DFT results

1. Ba<sub>2</sub>SrSeO<sub>6</sub> in Fm-3m, #225: r²SCAN electron band mass 0.52 mₑ
2. Sr2PbHfO6 in Pmm2: GGA-PBE electron band mass 0.26 mₑ
3. In<sub>4</sub>GaB<sub>3</sub>N<sub>8</sub> in P3m1, #156: r²SCAN electron band mass 0.14 mₑ
4. Tl<sub>2</sub>Y<sub>2</sub>S<sub>3</sub>O in Pm, #6, +2% (001) biaxial strain, out-of-plane dimension fixed: GGA-PBE (remark: doubtful) electron band mass 0.73 mₑ
5. NaH2As3O9 in P-1, -1% biaxial strain in the (001) plane: GGA-PBEsol electron band mass 0.50 mₑ
6. BaCaW2O8 in I-4, at 15 GPa: SCAN electron band mass 2.14 mₑ
7. GeMgO2 in P21/m: GGA-PBEsol (remark: doubtful) electron band mass 0.85 mₑ
8. CaGeSn<sub>2</sub>O<sub>6</sub> in P4/mmm, #123: GGA-PBE electron band mass 0.26 mₑ
9. GeSi<sub>3</sub> in Pmm2, #25: GGA-PBE (remark: doubtful) electron band mass 0.33 mₑ
10. BaCaSn<sub>2</sub>O<sub>6</sub> in P4/mmm, #123: r²SCAN electron band mass 0.22 mₑ
11. HfWO<sub>5</sub> in Pmn2<sub>1</sub>, #31, +2% (010) biaxial strain: GGA-PBE electron band mass 0.66 mₑ
12. In2Si2O7 in C2/m, +2% biaxial strain in the (001) plane: GGA-PBE electron band mass 0.33 mₑ
13. BST 50/50 in Fm-3m, #225: GLLB-SC electron band mass 0.75 mₑ
14. Cd<sub>3</sub>HgS<sub>2</sub>Se<sub>2</sub> in Pmm2, #25, +0.75% (100) biaxial strain: GGA-PBEsol (remark: doubtful: the gap is so narrow that the bands may be inverted) electron band mass 0.04 mₑ
15. Ga<sub>3</sub>PAs<sub>2</sub> in Cc, #9, +2.25% (010) biaxial strain, out-of-plane dimension fixed: GLLB-SC electron band mass 0.05 mₑ
16. KCaCO3F in P-6m2, +2% biaxial strain in the (0001) plane, other dimensions held: GGA-PBE electron band mass 0.61 mₑ
17. Y6ScInN8 in C2/m, +4.5% uniaxial strain along [100]: GGA-PBEsol (remark: doubtful) electron band mass 0.26 mₑ
18. Mg<sub>5</sub>S<sub>4</sub>Se in I4/mmm, #139: LDA (remark: doubtful) electron band mass 0.32 mₑ
19. Mg<sub>2</sub>Zn<sub>3</sub>S<sub>4</sub>Se in R3m, #160: mBJ electron band mass 0.28 mₑ
20. PbHgS2 in P-4m2: GGA-PBE electron band mass 0.28 mₑ
21. B<sub>2</sub>NP in P3m1, #156: GGA-PBE electron band mass 0.42 mₑ
22. Cd<sub>2</sub>SSe in P3m1, #156: GLLB-SC electron band mass 0.13 mₑ
23. Ba2Si in Fm-3m: BLYP+D3(BJ) electron band mass 0.89 mₑ
24. Ca2TeO5 in C2/c, on the lattice of Pb2TeO5: GGA-PBE electron band mass 0.45 mₑ
25. CdZnSe2 in P63mc, +3% biaxial strain in the (0001) plane: LDA+U electron band mass 0.06 mₑ
26. In<sub>4</sub>Ga<sub>2</sub>Se<sub>5</sub>S, nanosheet: GGA-PBEsol electron band mass 0.18 mₑ
27. GaVO4 in Cmmm: AM05 electron band mass 0.70 mₑ
28. wurtzite cadmium(II) selenide in P6<sub>3</sub>mc, #186: GGA-PBE electron band mass 0.06 mₑ [expt.: electron mass 0.13 m_e (wurtzite, 300 K)]
29. beta-disodium disulfide: r²SCAN electron band mass 0.51 mₑ
30. titanium trisulphide in P2<sub>1</sub>/m, #11, -1.5% (001) biaxial strain: GFN1-xTB (tight binding) electron band mass 0.37 mₑ
31. Pb<sub>6</sub>SiO<sub>8</sub> in P6<sub>3</sub>mc, #186: r²SCAN electron band mass 0.42 mₑ
32. KLaZr<sub>2</sub>O<sub>6</sub> in I-42m, #121, +1.6% (001) biaxial strain, out-of-plane dimension fixed: revTPSS electron band mass 1.62 mₑ